Crystal, Symmetry, Theory, Result
KPbVO4, Pnma, DFT-r2SCAN, b-axis hole effective mass 0.91 m₀; hole mass along the a-axis 1.9 m₀
Mg7(PO4)2(OH)8, P21/c, DFT-r2SCAN, ΔE_f -2.27 eV per atom